Calculated properties

According to r2SCAN ΔSCF on r2SCAN+rVV10 geometries, an N atom (in C4H15HfN4; bonded to 2 C and Hf; one of 2 alike) of the adsorbed product of the step N-Hf(NMe2)3* + N2H4 → N-Hf(NMe2)2(NHNH2)* + HNMe2 (earlier: Hf(NMe2)4 binds at N-H and loses NMe2 as HNMe2) on β-Si3N4(0001) surface with 6.0 NH2 and 6.0 NH groups per nm² (surface coverage 0.67 nm⁻²) (remark: its lab check passed, but had no case like this; the product may have lower forms) has a N 1s BE (vs. E_vac of the adsorbate-free surface, one-point calibration to experiment) of 401.21 eV, a N 1s core-level shift with respect to the substrate line of 0.79 eV, a N 1s CLS in the initial-state approximation, relative to the substrate peak of 0.40 eV and a ΔBE_final(N 1s) vs. substrate peak of 0.39 eV.

At the transition-state theory on HSE06-D3(BJ)//r2SCAN+rVV10 level, RuO4 adsorbed on a full inhibitor layer of acetic acid (bound by AcOH + OH* → C2H3O2* + H2O; 3.4 per nm²), less one molecule per cell, on amorphous SiO2 with 4.1 OH per nm² (1.45 nm² cell, gas at 10 Pa) (remark: not checked against measurements; one patch of a glass that a learned potential made; the slab has a lower form; with estimated vibrations) shows a log₁₀ of the equilibrium fractional surface coverage of the undissociated molecule at 250 °C, reactions excluded of -7.0.

According to ωB97M-V//ωB97X-D3(BJ), the gas-phase abstraction Si(CH3)3(N(CH3)2) + H → Si(CH2)(CH3)2(N(CH3)2) + H2 (remark: this method missed its lab check on activation energies) has an enthalpic barrier at 298 K from infinitely separated reactants along the doublet reaction path of 35.0 kJ mol⁻¹.

At the transition-state theory with Eckart tunneling on PW6B95-D3(BJ)//ωB97X-D3(BJ) level, gas-phase abstraction from PtCl2(CO)2 by atomic hydrogen to form PtCl(CO)2 and HCl (remark: not checked against measurements; in ωB97M-V at 300 °C it's limited by collisions, so only an upper bound; overstated, as the saddle lies below the reactants; strong spin-orbit coupling is left out) shows a log₁₀[k_∞(100 °C)/(cm³ molec⁻¹ s⁻¹)] of -8.7, a log₁₀[k_∞(200 °C)/(cm³ molec⁻¹ s⁻¹)] of -8.6, a log₁₀[k_∞(300 °C)/(cm³ molec⁻¹ s⁻¹)] of -8.6 and a log₁₀[k_∞(400 °C)/(cm³ molec⁻¹ s⁻¹)] of -8.5.

According to HSE06 (partly with r2SCAN force constants) + T-matrix, the point defect Sb_P in 3C-GaP (uncharged) (remark: not checked against measurements) has a ν_res for phonon scattering of 2.2 THz.

At the HSE06 on r2SCAN geometries level, Si (Fd-3m) with In on 1.56% of the Si sites (7.7×10²⁰ cm⁻³) (periodic array of neutral dopants, at the undoped r2SCAN lattice, no spin-orbit coupling) (remark: not checked against measurements) shows a Fermi velocity relative to that of the undoped band, corrected for supercell zone folding of 0.97, a Fermi-surface spectral weight of the unfolded band of 71 %, a relative In weight in the band's Fermi-surface states of 10 % and a contribution of the replaced host atom to the band at the Fermi surface before doping of 1.6 %.

At the LAK ΔSCF on r2SCAN geometries level, an O atom (neighbours Ga at 1.83 Å (which has 4 O), Ga at 1.94 Å (5 O), Zn at 2.25 Å (5 O), In at 2.38 Å (6 O); 2.39 Å from the defect) at an O vacancy (charge +2; the missing O was bonded to 2 Ga and 1 Zn; nearest metals Zn at 1.6 Å, Ga at 2.4 Å, Ga at 2.7 Å, Zn at 3.5 Å and Ga at 3.5 Å) in amorphous oxide with a metal composition of In:Ga:Zn = 2:3:1 (remark: not checked against measurements; a learned potential made the glass; without the cell's charged background, about 0.2 eV higher per unit of positive charge) shows an O 1s core-level binding energy shift relative to the O average in the defect-free film of 0.10 eV.

According to rev-vdW-DF2, the reaction CH2CC* → CHCC* + H* on Mo(321) (remark: this method missed its lab check) has an activation energy from the adsorbed reactant of 0.49 eV.

According to r2SCAN + defect scattering theory, chlorine displaced off-center from the aluminum lattice site in Al₂Ca (Fd3̄m) (remark: not checked against measurements) has a residual resistivity increase per at.% of defects, dilute limit of 19.7 μΩ cm per at.%.

According to B2GP-PLYP-D3(BJ)//ωB97X-D3(BJ), the gas-phase dissociative electron attachment e⁻ + SiCpMe3 → SiCpMe2⁻ + CH3 (remark: not checked against measurements) has a thermochemical threshold at 0 K of 2.63 eV.

According to scalar-relativistic Hartree-Fock, a two-atom system of uncharged Se and Xe in free space (lowest state found, impact parameter b = 0, vs. E_cm) (remark: not checked against measurements) has a r_min(E = 1 eV) of 2.822 angstrom, a r_min(E = 3 eV) of 2.249 angstrom, a r_min(E = 10 eV) of 1.845 angstrom, a r_min(E = 30 eV) of 1.548 angstrom, a r_min(E = 100 eV) of 1.220 angstrom and a r_min(E = 300 eV) of 0.937 angstrom.

At the r²SCAN level, an O atom (bonded to 2 Ga and 1 Zn; 3.14 Å from the defect) at an O vacancy (charge 0; the missing O was bonded to 1 In, 1 Ga and 1 Zn; nearest metals In at 1.5 Å, Zn at 1.7 Å, Ga at 2.7 Å, Zn at 2.9 Å and Zn at 3.5 Å) in InGaZnO4 in a low-density amorphous state at 4.75 g/cm³ (remark: not checked against measurements; a learned potential made the glass; includes a lasting rearrangement of the glass; with the core hole its sign may differ) shows an initial-state oxygen 1s core-electron binding energy minus its mean value in the film without defects of -0.76 eV and a ΔE_B(O 1s, initial state) with respect to the same site in the defect-free cell of -0.18 eV.